Calculated properties

## hexagonal NaYO2 (sodium yttrium oxide) [P6_3/mmc], uniaxial [11-20] strain of +1%
PET-OMat-S (machine-learned potential) results
strain energy per atom: 0.815 meV per atom
uniaxial stress (tension positive): 1.828 GPa

## monoclinic In5GaN6 [P2/m]
MACE-MPA-0 (machine-learned potential) results
Hill shear modulus: 94.09 GPa
VRH-averaged elastic modulus E: 239.4 GPa
Poisson's ratio (Voigt–Reuss–Hill average): 0.272
longitudinal acoustic velocity (polycrystalline average): 6.091 km/s
transverse sound velocity vt of the polycrystalline aggregate: 3.407 km/s
elastic Debye temperature θD: 487.5 K

## monoclinic B2Al2PAs3 [Cm]
PBEsol results
enthalpy of formation: -0.06 eV atom⁻¹

## trigonal PtPbAsO6 [P312]
HSE03 results
softest optical mode frequency at q = 0 (negative if unstable): 102.9 cm-1